Compound, Space group, Case, Method, Remark, FWHM at room temperature of the luminescence from electron capture by a centre of charge 0 [eV]
CaZnO2, Pna21, Li on Ca's site, r2SCAN with HSE06 band edges, further charges may be stable, 0.52
BiSb3O9, "P2_1/m, monoclinic", "Si replacing Sb, site 4f at 0.47 0.01 0.7", r2SCAN with HSE06 band edges, -, 0.67